Mg on Ga's site next to interstitial H in zinc-blende GaAs (F-43m) (charge -1, spin 1/2, about Cs symmetry, nucleus: Ga with 4 As at 2.46 to 2.57 Å, 4.21 Å from the atom with the most spin) was studied in hybrid DFT (HSE06) (remark: this charge is never the stable one; not fully relaxed), where its site spin magnetisation (Voronoi-cell integration) equals 0.209 electrons, its l = 0 projected spin population in the atom's PAW sphere equals 0.088 electrons, its p contribution to the site's PAW-sphere spin magnetisation equals 0.103 electrons and its d contribution to the site's PAW-sphere spin magnetisation equals 0.002 electrons.
Within hybrid DFT (HSE06), the point defect Mo_{Si} in 4H-carborundum (4H polytype, charge -1, spin 3/2, on the quasi-cubic site of Si, about Cs symmetry, nucleus: Si with 4 C at 1.84 to 1.90 Å, 3.09 Å from the atom with the most spin, mean of 2 alike) is found to have a site spin magnetisation (Voronoi-cell integration) of 0.063 electrons, a l = 0 projected spin population in the atom's PAW sphere of 0.007 electrons, a p contribution to the site's PAW-sphere spin magnetisation of 0.010 electrons and a d contribution to the site's PAW-sphere spin magnetisation of 0.011 electrons.
Within hybrid DFT (HSE06), the point defect Ni_{Zr} in baddeleyite (zirconium oxide) (charge +2, spin 1, about C1 symmetry, nucleus: Zr with 7 O at 2.03 to 2.38 Å, 2.38 Å from the atom with the most spin) (remark: a lower, rearranged state exists) is found to have a site spin magnetisation (Voronoi-cell integration) of -0.020 electrons, a l = 0 projected spin population in the atom's PAW sphere of -0.004 electrons, a p contribution to the site's PAW-sphere spin magnetisation of -0.001 electrons and a d contribution to the site's PAW-sphere spin magnetisation of -0.014 electrons.
Hg on Si's site in zinc-blende SiGe (F-43m) (an ordered alloy, charge -1, spin 1/2, about Cs symmetry, nucleus: Si with 4 Ge at 2.38 to 2.41 Å, 6.2 Å from the atom with the most spin) was studied in DD-PBE0 on HSE06 geometries (remark: sensitive to the k-mesh), where its site spin magnetisation (Voronoi-cell integration) equals 0.021 electrons.
A Zn_{Si}-Bi_{Si} pair in elemental silicon-I (charge 0, spin 1/2, about Cs symmetry, nucleus: Bi with 3 Si at 2.61 to 2.63 Å and 1 Zn at 2.66 Å, part of the defect, 3.82 Å from the atom with the most spin) was studied in hybrid DFT (HSE06) (remark: probably depends on the cell's size), where its site spin magnetisation (Voronoi-cell integration) equals 0.008 electrons, its l = 0 projected spin population in the atom's PAW sphere equals -0.001 electrons, its p contribution to the site's PAW-sphere spin magnetisation equals 0.004 electrons and its d contribution to the site's PAW-sphere spin magnetisation equals 0.002 electrons.
A Zn_{Al}-C_{O} pair in alpha-aluminium oxide (charge 0, spin 1/2, about C1 symmetry, nucleus: Al with 6 O at 1.83 to 1.98 Å, 2.89 Å from the atom with the most spin) was studied in PBEsol on HSE06 geometries (remark: this charge is never the stable one), where its site spin magnetisation (Voronoi-cell integration) equals 0.007 electrons.
A V_{C}-Al_{C} pair in carbon (C) (#227) (charge -1, spin 1, about D3d symmetry, nucleus: C with 4 C at 1.51 to 1.55 Å, 1.51 Å from the atom with the most spin, mean of 12 alike) was studied in r2SCAN on HSE06 geometries, where its site spin magnetisation (Voronoi-cell integration) equals 0.007 electrons.
A Ta_{Hf}-Ba_{Hf} pair in monoclinic hafnium dioxide (#14) (charge -2, spin 1/2, about C1 symmetry, nucleus: Hf with 7 O at 2.05 to 2.25 Å, 3.49 Å from the atom with the most spin) was studied in DD-PBE0 on HSE06 geometries, where its site spin magnetisation (Voronoi-cell integration) equals 0.004 electrons.
The point defect W_{Al} in w-aluminium nitride (charge 0, spin 3/2, about Cs symmetry, nucleus: W with 4 N at 2.00 to 2.18 Å, part of the defect and with the most spin) was studied in PBEsol on HSE06 geometries (remark: the ground state is unsure), where its site spin magnetisation (Voronoi-cell integration) equals 1.799 electrons.
Within hybrid DFT (HSE06), the point defect Pd_{Ti} in tetragonal strontium titanium oxide (charge -1, spin 1/2, about C1 symmetry, nucleus: Ti with 6 O at 1.80 to 2.06 Å, 3.91 Å from the atom with the most spin) (remark: some of the distortion may be the host's own) is found to have a site spin magnetisation (Voronoi-cell integration) of 0.030 electrons, a l = 0 projected spin population in the atom's PAW sphere of 0.003 electrons, a p contribution to the site's PAW-sphere spin magnetisation of 0.005 electrons and a d contribution to the site's PAW-sphere spin magnetisation of 0.031 electrons.
The point defect Au_{Ga} in indium gallium zinc oxide (InGaZnO4) (#10) (Ga and Zn ordered in rows, charge -1, spin 1/2, about Cs symmetry, nucleus: Au with 5 O at 2.07 to 2.35 Å, part of the defect and with the most spin) was studied in hybrid DFT (HSE06), where its site spin magnetisation (Voronoi-cell integration) equals 0.538 electrons, its l = 0 projected spin population in the atom's PAW sphere equals 0.011 electrons, its p contribution to the site's PAW-sphere spin magnetisation equals -0.009 electrons and its d contribution to the site's PAW-sphere spin magnetisation equals 0.522 electrons.
Within hybrid DFT (HSE06), a F_{O}-Al_{Zr} pair in ordered Hf0.5Zr0.5O2 (#7) (polar orthorhombic phase, Hf and Zr in alternate (001) planes, charge -1, spin 1/2, on the O site with 1 Hf and 2 Zr at a mean 2.11 Å, about C1 symmetry, nucleus: Zr with 6 O at 2.08 to 2.44 Å and 1 F at 2.47 Å, with the most spin) is found to have a site spin magnetisation (Voronoi-cell integration) of 0.460 electrons, a l = 0 projected spin population in the atom's PAW sphere of 0.042 electrons, a p contribution to the site's PAW-sphere spin magnetisation of -0.001 electrons, a d contribution to the site's PAW-sphere spin magnetisation of 0.339 electrons and a N_f↑ − N_f↓ in the atom's PAW sphere of 0.001 electrons.
Si on Hf's site next to Si on Hf's site in HfSiO4 (I41/amd) (charge +3, spin 3/2, about C1 symmetry, nucleus: Si with 4 O at 1.60 to 1.67 Å, part of the defect, 4.03 Å from the atom with the most spin) was studied in PBEsol on HSE06 geometries, where its site spin magnetisation (Voronoi-cell integration) equals 0.000 electrons.
A V_{In}-S_{P} pair in cubic indium monophosphide (#216) (charge 0, spin 1, about Cs symmetry, nucleus: In with 4 P at 2.55 to 2.57 Å, 2.55 Å from the atom with the most spin, mean of 2 alike) was studied in PBEsol on HSE06 geometries (remark: the ground state is unsure), where its site spin magnetisation (Voronoi-cell integration) equals 0.009 electrons.
Hf on Si's site next to interstitial Na in alpha-quartz SiO2 (P3221) (charge 0, spin 1/2, about C1 symmetry, nucleus: Si with 4 O at 1.58 to 1.64 Å, 3.52 Å from the atom with the most spin) was studied in hybrid DFT (HSE06) (remark: this charge is never the stable one), where its site spin magnetisation (Voronoi-cell integration) equals 0.005 electrons, its l = 0 projected spin population in the atom's PAW sphere equals 0.001 electrons, its p contribution to the site's PAW-sphere spin magnetisation equals 0.001 electrons and its d contribution to the site's PAW-sphere spin magnetisation equals 0.001 electrons.
A F_{i}-Ca_{Ga} pair in wurtzite gallium mononitride (#186) (charge -1, spin 1/2, about C1 symmetry, nucleus: F with 3 Ga at 2.00 to 2.19 Å, 1 Ca at 2.19 Å and 1 N at 2.25 Å, part of the defect, 2.25 Å from the atom with the most spin) was studied in PBEsol on HSE06 geometries, where its site spin magnetisation (Voronoi-cell integration) equals 0.046 electrons.
F on O's site next to Hf on La's site in hexagonal La2O3 (P-3m1) (charge -1, spin 1/2, on the O site with 6 La at a mean 2.73 Å, about C1 symmetry, nucleus: La with 7 O at 2.32 to 2.73 Å, 3.85 Å from the atom with the most spin) was studied in r2SCAN on HSE06 geometries (remark: the cell is far too small for this state), where its site spin magnetisation (Voronoi-cell integration) equals 0.005 electrons.
Within hybrid DFT (HSE06), F on O's site next to La on Zr's site in ZrSiO4 (I41/amd) (charge +1, spin 1/2, about C1 symmetry, nucleus: Si with 4 O at 1.61 to 1.66 Å, 2.87 Å from the atom with the most spin) (remark: the defect's images may have set the spin's place) is found to have a site spin magnetisation (Voronoi-cell integration) of -0.004 electrons, a l = 0 projected spin population in the atom's PAW sphere of -0.002 electrons and a p contribution to the site's PAW-sphere spin magnetisation of -0.003 electrons.
Within DD-PBE0 on HSE06 geometries, the point defect Pd_{Si} in beta-trisilicon tetranitride (charge -1, spin 3/2, about Cs symmetry, nucleus: Si with 4 N at 1.68 to 1.75 Å, 2.96 Å from the atom with the most spin) (remark: the ground state is unsure) is found to have a site spin magnetisation (Voronoi-cell integration) of 0.011 electrons.
The point defect Ag_{Mg} in rock-salt magnesium monoxide (charge +2, spin 1/2, about D4h symmetry, nucleus: Ag with 6 O at 2.02 to 2.17 Å, part of the defect and with the most spin) was studied in DD-PBE0 on HSE06 geometries, where its site spin magnetisation (Voronoi-cell integration) equals 0.315 electrons.
Within PBEsol on HSE06 geometries, F on O's site next to N on O's site in cubic Y2O3 (Ia-3) (charge -1, spin 1/2, about C1 symmetry, nucleus: Y with 6 O at 2.24 to 2.38 Å, 3.82 Å from the atom with the most spin) (remark: this charge is never the stable one) is found to have a site spin magnetisation (Voronoi-cell integration) of 0.128 electrons.